We ran r2SCAN on tetragonal Rb₂CdF₂Cl₂ [I4/mmm] (1.5 GPa) and found that its computed lowest direct bandgap is 4.790 eV. When trigonal Y₃PdAg₂ [P-3m1] is calculated with PET-OMAD-S (machine-learned potential), the volume is 22.1 Å^3/atom. We ran HSE06 on Bi3SbS4O4 [Amm2] and found that its computed E_gap is 0.72 eV. When trigonal Hf₂ZrTaN₄ [P3m1] is calculated with PBEsol, the bulk elastic modulus is 294 GPa. When monoclinic Zn₅S₂SeTe₂ [Cm] (under biaxial strain of +2% in the (001) plane, other dimensions fixed) is calculated with SevenNet-0 (machine-learned potential), the elastic strain energy is 7.011 meV/atom and the mean biaxial stress (tension positive) is 2.188 GPa. When cubic TaNi₂In [Fm-3m] is calculated with LDA, the formation energy from the elements is -0.23 eV atom⁻¹. When tetragonal Mg₂NbPd₃ [P4/mmm] is calculated with vdW-DF, the formation energy from the elements is -0.59 eV atom⁻¹. When rhombohedral VZrCN [R-3m] is calculated with PBEsol (remark: without LO-TO splitting), the highest Γ-point phonon frequency is 645 cm-1. We ran HSE06 on monoclinic AlInNb₂O₈ [P2] and found that its formation energy from the elements is -2.59 eV atom⁻¹. When orthorhombic GaAlNP [Pmc2₁] is calculated with PET-OMAD-S (machine-learned potential), the bulk elastic modulus is 116 GPa. We ran MACE-MPA-0 (machine-learned potential) on cubic HfRuCoSi [F-43m] and found that its bulk elastic modulus is 218 GPa. When tetragonal TaIrRhZn [I-4m2] (under uniaxial strain of +1.5% in the [001] direction) is calculated with HSE06, the lowest optical phonon frequency at Γ (imaginary shown as negative) is 131.0 cm-1.